With the study of doping limits (r2SCAN, against HSE06's band edges), we obtain for calcite-type aluminum orthoborate (R-3c) an EC − EF at the n-type doping limit of 1.77 eV and a lowest Fermi level attainable by p-type doping, referenced to the VBM of 0.56 eV.
With the study of doping limits (r2SCAN, against HSE06's band edges), we obtain for Zn3Al2Se6 (R3) an EC − EF at the n-type doping limit of 0.70 eV, a lowest Fermi level attainable by p-type doping, referenced to the VBM of 0.67 eV and a larger of the n-type and p-type doping limits of 0.70 eV.
With the study of doping limits (r2SCAN, against HSE06's band edges), we obtain for Na2Nd2PtO6 (C2) an EC − EF at the n-type doping limit of 1.90 eV and a lowest Fermi level attainable by p-type doping, referenced to the VBM of 1.05 eV.
With the study of doping limits (r2SCAN, against HSE06's band edges), we obtain for Sc4C3 (I-43d) an EC − EF at the n-type doping limit of -0.26 eV and a lowest Fermi level attainable by p-type doping, referenced to the VBM of -0.43 eV.